First-principles data

When the gas-phase electron-impact dissociative ionization e + ScCl2 → ScCl⁺ + Cl + 2e is calculated with CCSD(T)//ωB97X-D3(BJ) (remark: not checked against measurements), the thermochemical threshold at 0 K is 11.50 eV. When the gas-phase dissociative ionization e⁻ + Co(CO)(NO)(CNMe) → Co(CO)(CNMe)⁺ + NO + 2 e⁻ (CNMe: methyl isocyanide) is calculated with B2GP-PLYP-D3(BJ)//ωB97X-D3(BJ) (remark: not checked against measurements), the thermochemical threshold at 0 K is 7.23 eV. We ran ωB97M-V//ωB97X-D3(BJ) on the gas-phase dissociative ionization e⁻ + InH2(NMe3) → InH2 + NMe3⁺ + 2 e⁻ (remark: not checked against measurements) and found that its thermochemical threshold at 0 K is 8.49 eV. We ran ωB97M-V//ωB97X-D3(BJ) on the gas-phase dissociative electron attachment e⁻ + SnMe3Cl → SnMe3 + Cl⁻ (remark: not checked against measurements) and found that its thermochemical threshold at 0 K is 0.70 eV. We ran PBE0-D3(BJ)//ωB97X-D3(BJ) on the gas-phase dissociative electron attachment e⁻ + AsMe → As⁻ + CH3 (remark: not checked against measurements) and found that its thermochemical threshold at 0 K is 1.63 eV. We ran ωB97M-V//ωB97X-D3(BJ) on the polar dissociation of an isolated SiF3(NH3) molecule to SiF2(NH3)⁺ and F⁻ by electron impact (remark: not checked against measurements) and found that its thermochemical threshold at 0 K is 8.90 eV. We ran ωB97M-V//ωB97X-D3(BJ) on the gas-phase dissociative ionization e⁻ + AsMe2Ph → AsMe2⁺ + Ph + 2 e⁻ (remark: not checked against measurements) and found that its thermochemical threshold at 0 K is 10.99 eV. When the gas-phase dissociative electron attachment e⁻ + Ti(OiPr)4 → Ti(OiPr)3⁻ + OiPr is calculated with PBE0-D3(BJ)//ωB97X-D3(BJ) (remark: not checked against measurements), the thermochemical threshold at 0 K is 4.04 eV. When the polar dissociation of an isolated MoCl2I molecule to MoClI⁺ and Cl⁻ by electron impact is calculated with r2SCAN-D4//ωB97X-D3(BJ) (remark: not checked against measurements), the thermochemical threshold at 0 K is 8.67 eV. We ran PBE0-D3(BJ)//ωB97X-D3(BJ) on the gas-phase dissociative ionization e⁻ + GaMe(nPr) → GaMe + nPr⁺ (rearranged) + 2 e⁻ (remark: not checked against measurements) and found that its thermochemical threshold at 0 K is 8.45 eV. We ran ωB97M-V//ωB97X-D3(BJ) on dissociative electron attachment to gas-phase MoS2 yielding S⁻ and MoS (remark: not checked against measurements) and found that its thermochemical threshold at 0 K is 2.36 eV. When the gas-phase dissociative ionization e⁻ + ZnMe2(OMe2) → ZnMe2⁺ + Me2O + 2 e⁻ is calculated with B2GP-PLYP-D3(BJ)//ωB97X-D3(BJ) (remark: not checked against measurements), the thermochemical threshold at 0 K is 9.16 eV. We ran B2GP-PLYP-D3(BJ)//ωB97X-D3(BJ) on the gas-phase dissociative electron attachment e⁻ + Zr(SH)2 → Zr(SH)⁻ (rearranged) + SH (remark: not checked against measurements; a ground state's spin is unsure) and found that its thermochemical threshold at 0 K is 1.44 eV. When the dissociative (e,2e) reaction of gas-phase OsCl4 leading to neutral OsCl3 and the Cl⁺ ion is calculated with ωB97M-V//ωB97X-D3(BJ) (remark: not checked against measurements; a ground state's spin is unsure), the thermochemical threshold at 0 K is 15.67 eV. When the gas-phase reaction e + PbCl → Pb⁺ + Cl + 2e is calculated with PBE0-D3(BJ)//ωB97X-D3(BJ) (remark: not checked against measurements), the thermochemical threshold at 0 K is 10.33 eV. We ran ωB97M-V//ωB97X-D3(BJ) on dissociative electron attachment to gas-phase CHF2CF2CH2F yielding F⁻ and CHF2CF2CH2 (parent molecule: 1,1,2,2,3-pentafluoropropane) (remark: not checked against measurements) and found that its thermochemical threshold at 0 K is 1.37 eV.